An O atom (bonded to 1 Ga and 2 Zn; 3.45 Å from the defect) at interstitial H (charge +1; as a hydroxyl; nearest metals Zn at 2.4 Å, Zn at 2.4 Å, Ga at 2.7 Å, In at 2.9 Å and Zn at 3.4 Å) in amorphous InGaZnO4 of low density (4.75 g/cm³) was studied in r2SCAN meta-GGA (remark: such values missed their lab check; a learned potential made the glass), where its quadrupole coupling C_Q of ¹⁷O equals 4.82 MHz and its field-gradient asymmetry η equals 0.41.